Calculated properties

Within PET-OMat-S (machine-learned potential), BaSrMo2O6 in P4/mmm (+2% biaxial strain in the (110) plane) is found to have a volume of 14.1 Å³ per atom. KMgScN2 in P-4m2 (+2.4% uniaxial strain along [001], other dimensions held) was studied in PBE+rVV10L (remark: without LO-TO splitting), where its highest zone-center phonon frequency equals 490 cm⁻¹. Cd3Ga2SiO8 in Cm was studied in r²SCAN (remark: doubtful: it includes the strain energy of another functional's geometry), where its formation energy equals -1.73 eV per atom. Within rSCAN, a nanosheet of Bi₃SbSe₆ (remark: doubtful) is found to have an ionization potential of 6.01 eV.